First-principles data

Within HSE06+SOC, Cu2HgSiS4 [I-42m] is found to have a σ/τ at zero doping and T = 900 K of 0.00050 ×10¹⁸ per Ω m s. Within r2SCAN+SOC, half-Heusler LaPdBi (remark: The undoped crystal's own electrons and holes change the coefficient by 10 μV/K or more up to 10¹⁸ per cm³ at 300 K, up to 10¹⁹ at 600 K and up to 10²⁰ at 900 K, and the second set's often at heavier doping and lower temperature too. Those values, of which some even have their sign reversed, hang on the gap, and on giving electrons and holes the same relaxation time. HSE06 gives these bands a gap of 0.24 eV) is found to have a σ/τ at zero doping and T = 300 K of 0.14 ×10¹⁸ per Ω m s, a σ/τ at zero doping and T = 600 K of 1.7 ×10¹⁸ per Ω m s and a σ/τ at zero doping and T = 900 K of 4.7 ×10¹⁸ per Ω m s. Within r2SCAN+SOC, BaMg₂Ge₂ [I4/mmm] (remark: The undoped crystal's own electrons and holes change the coefficient by 10 μV/K or more up to 10²⁰ per cm³ at 300 K, up to 10²¹ at 600 K and up to 10²¹ at 900 K, and the second set's often at heavier doping and lower temperature too. Those values, of which some even have their sign reversed, hang on the overlap, and on giving electrons and holes the same relaxation time. r2SCAN can close a real gap. HSE06 gives these bands no gap) is found to have a σ/τ at zero doping and T = 300 K of 76 ×10¹⁸ per Ω m s, a σ/τ at zero doping and T = 600 K of 83 ×10¹⁸ per Ω m s and a σ/τ at zero doping and T = 900 K of 94 ×10¹⁸ per Ω m s. BaAu₂SnSeS₃ [P1] was studied in HSE06+SOC, where its σ/τ at zero doping and T = 900 K equals 0.00056 ×10¹⁸ per Ω m s.